{"formula": "LiI", "sg": "P63mc, No. 186", "case": "type: rock salt", "xc": "the RPA on a second structure type (on r2SCAN's orbitals)", "RPA total energy of the NaCl-type polymorph relative to this structure [meV/atom]": 14}
{"formula": "wurtzite LiBr", "sg": "P63mc, No. 186", "xc": "the RPA on a second structure type (on r2SCAN's orbitals)", "RPA total energy of the NaCl-type polymorph relative to this structure [meV/atom]": 4, "absolute RPA energy difference from the rock-salt structure [meV/atom]": 4}